Calculated properties

SrGa4O7(110) covered by Ta(110), lattice match 2 was studied in r²SCAN+rVV10, where its shortest distance across the interface equals 2.00 Å and its interface dipole Δ equals 1.87 eV.
the In0.75Al0.25As0.3125P0.125Sb0.5625/Mg0.6875Zn0.3125Te interface, strained to MgSe0.1875Te0.8125 (110) was studied in HSE06 with spin–orbit coupling (remark: this method failed a lab check: barrier for electrons), where its conduction band lineup (second layer measured from the first layer) equals 1.27 eV.
GaSb/In0.9375Al0.0625As0.875Sb0.125 on GaSb(001) was studied in HSE06 with spin–orbit coupling, where its conduction band lineup (second layer measured from the first layer) equals -0.792 eV, its valence band lineup (first layer measured from the second layer) equals 0.453 eV, its theoretical bandgap of the first layer equals 0.589 eV and its theoretical bandgap of the second layer equals 0.250 eV.
P6/mmm AlB2(10-12) on I-42m Cu2HgSiTe4(001) was studied in r²SCAN+rVV10 (remark: this method failed a lab check: work of separation), where its work per unit area to separate the interface into two free surfaces equals 1.03 J m⁻².
Within r²SCAN+rVV10 with HSE06 band edges, PbI2 on WSeTe (remark: this method failed a lab check: barrier for holes) is found to have a valence band lineup (bottom layer measured from the top layer) of 2.13 eV.
Within r²SCAN+rVV10, Cr3C(001) covered by Pd2Ge(10-10) is found to have a work per unit area to separate the interface into two free surfaces of 4.19 J m⁻², a shortest distance across the interface of 2.41 Å and a contact potential difference Φ(film) − Φ(substrate) of 0.239 eV.
Within r²SCAN+rVV10, RuSe2(100) covered by TmAu(111) is found to have a shortest distance across the interface of 2.56 Å and an interface dipole Δ of -2.08 eV.
Within HSE06 with spin–orbit coupling, the Ga0.6875In0.3125As/In0.6875Al0.25Ga0.0625As0.9375P0.0625 interface, strained to InP (001) is found to have a conduction band lineup (second layer measured from the first layer) of 0.198 eV, a valence band lineup (first layer measured from the second layer) of 0.185 eV, a theoretical bandgap of the first layer of 0.589 eV and a theoretical bandgap of the second layer of 0.972 eV.
Sb(0001) on rutile-type TiO2(101) was studied in r²SCAN+rVV10 (remark: this method failed a lab check: a work of adhesion's change between two substrates), where its reversible work per unit area to separate the interface into two free surfaces equals 0.300 J m⁻², its work of adhesion Wad (at most 2γ_metal) equals 0.301 J m⁻² and its contact angle equals 90.0 °.
Pnnm FeSe2(001) on Fm-3m Mg2Si(110) was studied in r²SCAN+rVV10, where its work per unit area to separate the interface into two free surfaces equals 1.35 J m⁻², its shortest distance across the interface equals 2.40 Å and its interface dipole Δ equals 0.908 eV.
LaSb5O12(10-14) covered by RhF3(10-14) was studied in r²SCAN+rVV10, where its work per unit area to separate the interface into two free surfaces equals 1.61 J m⁻², its shortest distance across the interface equals 1.98 Å and its interface dipole Δ equals 1.62 eV.
GaAs0.125P0.875/GaAs on GaAs(001) was studied in HSE06 with spin–orbit coupling, where its conduction band lineup (second layer measured from the first layer) equals -0.0832 eV, its valence band lineup (first layer measured from the second layer) equals -0.227 eV, its theoretical bandgap of the first layer equals 1.61 eV and its theoretical bandgap of the second layer equals 1.30 eV.
Within r²SCAN, a CoSr/a-Al2O3 gate stack (remark: a learned potential made the glass) is found to have a work function of the separated electrode of 2.59 eV and a W_sep (unrelaxed) of 2.19 J m⁻².
Within r²SCAN+rVV10 with HSE06 band edges, arsenene on MoS2 (remark: this method failed a lab check: barrier for holes) is found to have a valence band lineup (bottom layer measured from the top layer) of -0.522 eV.
ZnGeAs2(100) covered by SrBi2Ta2O9(100) was studied in r²SCAN+rVV10, where its work per unit area to separate the interface into two free surfaces equals 1.28 J m⁻², its shortest distance across the interface equals 1.81 Å and its interface dipole Δ equals 0.682 eV.
Within HSE06 with spin–orbit coupling, the GaP/Ga0.5Al0.5P interface, strained to GaP (110) is found to have a conduction band lineup (second layer measured from the first layer) of -0.309 eV, a valence band lineup (first layer measured from the second layer) of 0.291 eV, a theoretical bandgap of the first layer of 2.22 eV and a theoretical bandgap of the second layer of 2.20 eV.